Computed values

| Compound | Space group | Case | Theory | Mean outward shift of the defect site's first shell of neighbours [Å] | Largest shift of a host atom [Å] |
|---|---|---|---|---|---|
| Ti4CN3 | Cmmm | neutral N vacancy (site 2 of 2), 32-atom cell | DFT (r2SCAN) | 0.066 | 0.073 |